Simulation summary

Compound & System & Method & Remark & Intensity-weighted centroid of the harmonic frequencies [1/cm] & Harmonic frequency with H replaced by D [1/cm] \\
\hline
OH-terminated α-cristobalite SiO$_{2}$(101) with 4.9 single Si-OH groups per nm² & band of the antisymmetric deformation of CH3 bonded to C (mixed with the scissor of CH2 bonded to C and N; antisymmetric deformation of CH3 bonded to N; 8 modes per cell) at the reacting site after the step O-H* + Hf(NEtMe)4 → O-Hf(NEtMe)3* + HNEtMe, in-plane cell area of 1.6 nm² & r2SCAN+rVV10 & such values missed their lab check in r2SCAN+rVV10; the product may have lower forms & 1479 & 1063 \\